Calculated properties

LDA run on CdZnO2 (P3m1, No. 156), -0.5% isotropic strain within the (0001) plane finished: strain energy = 0.302 meV per atom, average in-plane normal stress (+ tensile, − compressive) = -0.732 GPa
PBE run on B2NP (R3m, No. 160) finished: bulk elastic modulus = 207 GPa
PBE+U run on HoGdPd8C2 (P6/mmm) finished: V/N = 16.1 Å³ per atom
PBE run on CsSrBr3 (P1, No. 1), at a pressure of 4 GPa finished: V/N = 37.2 Å³ per atom
PBE0@PBE run on Lu2ZrN2S2 (P-6m2, No. 187), at the lattice parameters of Y2ZrN2S2 finished: computed Eg^dir = 3.080 eV
HSE06 run on HfSSe (P3m1, No. 156), +4.5% shear deformation between [1-100] and [0001] finished: computed band-gap energy = 1.22 eV
PBEsol run on WSSe, isolated sheet, in-plane uniaxial ε = +2%, ⊥ shortest lattice translation finished: ionization potential (IP) = 5.41 eV
WC run on η-AuSn4 (Ccce), +0.8% biaxial strain in the (010) plane finished: DOS within ~0.2 eV of EF = 0.451 states/eV per atom
PBE+rVV10L run on Ti2CdSi (I4/mmm, No. 139) finished: DOS within ~0.4 eV of EF = 0.764 states/eV per atom
LDA run on SnBiSbTe4, sheet, +1% uniaxial strain in its plane, at right angles to a shortest lattice vector finished: electron affinity = 4.74 eV
PBE run on Si2CN4 (Aea2, No. 41), +3.6% isotropic strain within the (001) plane finished: strain energy = 43.36 meV per atom, average in-plane normal stress (+ tensile, − compressive) = 13.76 GPa
PBE run on Pb2HfSnO6 (R3m, No. 160) (remark: doubtful) finished: harmonic average of the effective mass of holes over crystal directions = 1.797 m_e
HSE06@PBE run on Na3AgS2 (Ibam, No. 72) finished: computed Eg^dir = 3.658 eV
PBE run on IrSTe (Cm) finished: computed band-gap energy = 0.00 eV
SevenNet-l3i5 (machine-learned potential) run on NaGe (Fd-3m, No. 227) finished: V/N = 22.6 Å³ per atom
SCAN run on In2NAs (P3m1, No. 156) finished: DOS within ~0.2 eV of EF = 0.174 states/eV per atom